First-principles data

[DFT-r2SCAN] InGa3Al2P6 in Pm, +1% uniaxial strain along [010]: electron effective mass = 0.35 m_0
[DFT-r2SCAN] YAu2Cd in Fm-3m, on the lattice of YAu2In: ⟨dNN⟩ = 3.011 angstrom, avg. NN distance at the Cd site (8 neighbors) = 3.011 angstrom
[SevenNet-0 (machine-learned potential)] ZrTi2N3 in I4/mmm, No. 139: formation energy from the elements = -1.72 eV/atom
[DFT-r2SCAN] AuGaSe2 in P3m1, No. 156: electronic density of states near the Fermi level (within about 0.2 eV) = 0.257 states/eV per atom, average vF = 3.418 10⁵ m/s
[PBE+D3(BJ)] Al2AsSb in R3m, No. 160, -0.75% biaxial strain in the (0001) plane: volume per atom = 25.5 Å³/atom
[PET-OMAD-S (machine-learned potential)] half-Heusler TiPtGe in F-43m, +2.4% uniaxial strain along [001], other dimensions held: elastic strain energy = 6.198 meV/atom, σ_uniaxial (tensile > 0) = 4.767 GPa
[PBE+D3(BJ)] magnesium silicon nitride in P-6m2, No. 187: volume per atom = 12.9 Å³/atom
[PW91] TaMo3 in Pm-3n, No. 223: electronic density of states near the Fermi level (within about 0.2 eV) = 0.900 states/eV per atom